Na at the In position (Na(In)) in zinc-blende indium phosphide (charge -1, spin 1/2, about C3v symmetry, nucleus: In with 4 P at 2.55 to 2.57 Å, 2.56 Å from the atom with the most spin, mean of 3 alike) was studied in r2SCAN on HSE06 geometries (remark: the isotropic part lacks core polarization; in a test radical the isotropic part was over 25% off the all-electron value), where its indium-115 isotropic HFC constant equals -83.4 MHz and its axial component of the ¹¹⁵In hyperfine tensor, (A∥ − a_iso)/2 equals -3.51 MHz.

A C atom (in CH3; bonded to 3 H, and to Si of the surface) of reacted AlMe3 (split into C2H6AlCl (with Cl from the slab, on Cl) and CH3 (on Si)) on (100)-oriented Si0.5Ge0.5 in the 2×1 dimer reconstruction with one chemisorbed Cl at every dimer atom (surface coverage 0.82 nm⁻²) was studied in PBEsol ΔSCF on r2SCAN+rVV10 geometries (remark: not checked against measurements; one random arrangement of the alloy; other products may be lower), where its C 1s core-electron binding energy shift (ΔCEBE) relative to C attached to 3 H and Al in an isolated Al(CH3)3 molecule equals -0.38 eV.

Within DFT (PBEsol), the band of the symmetric Si-C stretch of CH3 bonded to Si (mixed with the symmetric Si-O stretch of O bonded to two Si; one mode per cell) at the reacting site before the step O-SiMe3* + MgCp2 → O-Mg(C5H5)* + Si(C5H5)Me3 (earlier: SiMe3(NMe2) binds at O-H and loses NMe2 as HNMe2) on (101)-oriented alpha-cristobalite SiO2 with 4.9 Q3 Si-OH surface sites per nm² (in-plane cell area of 1.6 nm²) (remark: such values missed their lab check in r2SCAN+rVV10; less sure, as it couples to atoms that were held) is found to have a harmonic frequency ω of 586 1/cm.

An ordered monolayer of the alcohol C8H18O (R-OH → RO* + ½ H2, R = octyl) on bare Mo(110) (4.09 molecules per nm², 2 per cell) was studied in BEEF-vdW on rev-vdW-DF2 geometries (remark: this kind of calculation missed its lab check; such changes were mostly too negative), where its work function shift ΔΦ on coating equals -1.87 eV.

Within HSE06 on r2SCAN geometries, Zn-substituted Si3Ge (P-4m2, 2.08% of Si atoms replaced, dopant density 7.5×10²⁰ cm⁻³) (ordered alloy, neutral dopant supercell, mm2 site bonded to 2 Si and 2 Ge, cell not relaxed after doping (undoped r2SCAN lattice), no spin-orbit) (remark: not checked against measurements; another form is close in energy, and other methods may prefer it) is found to have a change in VBM energy due to doping, with the host atom cores as reference of 0.315 eV, a band-unfolding weight of the VBM state of 80 %, a Zn-projected weight of the valence-band edge of 5.7 %, a doping-induced conduction band edge shift (aligned at the host cores) of 0.080 eV, a Bloch character retained by the conduction band edge of 97 % and a Zn character at the bottom of the conduction band of 1.0 %.

Within DD-r2SCAN, a complex of Si at the Zr position and Nb at the Zr position (Si(Zr)–Nb(Zr)) in monoclinic zirconia (most favourable atomic arrangement for each defect charge) (remark: its two charges lie on unlike sites or axes; not checked against measurements) is found to have a (+1/0) defect level above the top of the valence band of 4.46 eV, a rate of change with pressure of E_T − E_V for the (+1/0) level of 37 meV/GPa and a ∂(E_CBM − ε(+1/0))/∂P of -35 meV/GPa.

A complex of Nb at the Hf position and N at the O position (Nb(Hf)–N(O)) in m-hafnium oxide (most favourable atomic arrangement for each defect charge) was studied in HSE06 hybrid DFT (remark: the pair may not be bound; not checked against measurements), where its V_rel (q = -2, E_F = VBM) equals 5.0 Å³ and its relaxation volume in charge state -2 with the Fermi level at the conduction band minimum equals 4.9 Å³.

Within RPBE ΔSCF on r2SCAN+rVV10 geometries, an N atom (in C6H18N3Si; bonded to 2 C and Si) of reacted SiH(NMe2)3 (split into C6H18N3Si (on Ta) and H (on Ta)) on bare Ta(110) surface (surface coverage 0.81 nm⁻²) (remark: not checked against measurements; other products may be lower) is found to have a chemical shift ΔE_b of the N 1s core level, vacuum-referenced by adding the adsorbate-free surface's work function, relative to N bound to 2 C and Si in an isolated HSi(NMe2)3 molecule of -0.51 eV.